{"compound": "ion-pair production in the gas phase (e + NbF₅(NH₃) → NH₃⁺ + NbF₅⁻ + e)", "method": "r2SCAN-D4//ωB97X-D3(BJ)", "remark": "not checked against measurements", "thermodynamic threshold (T = 0 K) [eV]": 9.56}
{"compound": "gas-phase ion-pair formation e⁻ + Hthd → (CH3)2CC(OH)CHC(O)C(CH3)3⁺ (rearranged) + CH3⁻ + e⁻", "system": "parent molecule: 2,2,6,6-tetramethyl-3,5-heptanedione (enol)", "method": "r2SCAN-D4//ωB97X-D3(BJ)", "remark": "not checked against measurements", "thermodynamic threshold (T = 0 K) [eV]": 8.75}
{"compound": "gas-phase electron-impact dissociative ionization Lu(OH)₃ + e⁻ → OH⁺ + Lu(OH)₂ + 2e⁻", "method": "r2SCAN-D4//ωB97X-D3(BJ)", "remark": "not checked against measurements", "thermodynamic threshold (T = 0 K) [eV]": 18.02}
{"compound": "the gas-phase dissociative ionization e⁻ + InMe(OAc) → In(OAc)⁺ + CH3 + 2 e⁻", "method": "CCSD(T)//ωB97X-D3(BJ)", "remark": "not checked against measurements", "thermodynamic threshold (T = 0 K) [eV]": 9.54}
{"compound": "the gas-phase ion-pair formation e⁻ + SnBrI → SnBr⁺ + I⁻ + e⁻", "method": "B2GP-PLYP-D3(BJ)//ωB97X-D3(BJ)", "remark": "not checked against measurements", "thermodynamic threshold (T = 0 K) [eV]": 6.88}
{"compound": "reaction CFClBr₂(g) + e⁻ → CFClBr(g) + Br⁻(g)", "method": "ωB97M-V//ωB97X-D3(BJ)", "remark": "not checked against measurements", "thermodynamic threshold (T = 0 K) [eV]": -0.75}
{"compound": "reaction WO₂Br(g) + e⁻ → WO₂(g) + Br⁻(g)", "method": "B2GP-PLYP-D3(BJ)//ωB97X-D3(BJ)", "remark": "not checked against measurements", "thermodynamic threshold (T = 0 K) [eV]": 1.07}
{"compound": "gas-phase dissociative electron attachment e⁻ + MoOCl(NEtMe) → MoOCl⁻ + NEtMe", "method": "B2GP-PLYP-D3(BJ)//ωB97X-D3(BJ)", "remark": "not checked against measurements; a ground state's spin is unsure", "thermodynamic threshold (T = 0 K) [eV]": 2.06}